DFT results

Task: estimate the r2SCAN+rVV10 result for Tl3PuCl6 (space group P21/c).
Answer: net spin moment 0.50 μB/atom

Task: estimate the HSE06 result for K2AgRhBr6 (space group P-3m1).
Answer: calculated minimum direct band gap 2.35 eV and calculated SOC-corrected band gap 2.25 eV